We ran GGA-PBEsol on tetragonal Sc₆In₂ON (space group P4/mmm) and found that its bulk modulus is 111 GPa.